Computed values

1. trigonal Ru$_{2}$ScBa$_{3}$O$_{9}$ [#164]: r2SCAN meta-GGA formation enthalpy -2.52 eV/atom
2. tetragonal Ga$_{3}$InIr$_{4}$La$_{2}$ [#115], 193Ir Mössbauer spectroscopy: r2SCAN meta-GGA ⟨δ⟩ relative to Ir metal 0.45 mm/s